DFT results

We ran r2SCAN+rVV10 on the reaction As(CH3)3(g) → As(CH3)2* + CH3* (dissociative adsorption) at the two atoms of one dimer (bare As and bare As) on clean GaAs(001)-c(4×4)β (the dimer is the middle one of its block, 1.28 nm² cell) (remark: the saddle covers only part of the step; the saddle may be that of another motion) and found that its As-As distance at the transition state (a bond that the reaction forms) is 3.40 Å, its C-As distance at the transition state (a bond that the reaction forms) is 3.15 Å, its As-C distance at the transition state (a bond that the reaction breaks) is 3.53 Å and its lower bound on the transition state's imaginary frequency is 69 cm-1.